We ran TM on PuGa$_{3}$ (Pm-3m) and found that its DOS within ~0.4 eV of E$_{F}$ is 1.045 states/eV per atom and its highest spin moment of any atom is 5.154 μ_B.
We ran HSE06 on HfO2 (Pmn21) and found that its calculated min. direct gap is 5.842 eV. Experiment gives HfO2 (phase not stated) a smallest direct gap of 5.9 eV.
We ran SevenNet-l3i5 (machine-learned potential) on Cu$_{2}$CdTiSeS$_{3}$ (P1) and found that its cell volume per atom is 21.5 Å³/atom.
When Mg$_{2}$AlSbN$_{4}$ (Pmn2$_{1}$) (+0.75% uniaxial strain along [001]) is calculated with r2SCAN, the effective mass of electrons is 0.25 mₑ.
When Mn$_{4}$CuC$_{2}$As (P-6m2) is calculated with HSE06, the magnetization M is 1.69 μB/atom.
We ran HSE06 on CoFe$_{2}$Zn (P4mm) (remark: doubtful) and found that its cell volume per atom is 12.7 Å³/atom.
When Nb3VO6 (P6322) is calculated with r2SCAN, the magnetization M is 0.20 μB/atom.
When Sn$_{4}$HgS$_{5}$ (R-3m) is calculated with MACE-MPA-0 (machine-learned potential), the E$_{form}$ is -0.33 eV atom⁻¹.
We ran r2SCAN+D3(BJ) on CSe$_{2}$ (carbon diselenide) (Pa-3) and found that its E$_{form}$ is 0.66 eV atom⁻¹.
We ran rev-vdW-DF2 on Ge3Cl2Br4 (P-3m1) and found that its cell volume per atom is 28.2 Å³/atom.
When Sr2CuPd3P4 (P-4m2) (-1.5% biaxial strain in the (001) plane) is calculated with PBEsol+DMFT, the maximum dynamically screened moment of a d shell in the paramagnetic state is 0.021 μ_B, the largest equal-time local magnetic moment of any d shell is 0.791 μ_B and the quasiparticle mass enhancement 1/Z is 1.016.
When BaHSeBr (P63mc) is calculated with AM05 (remark: without LO-TO splitting), the highest phonon wavenumber at q = 0 (without LO–TO splitting) is 2342 1/cm.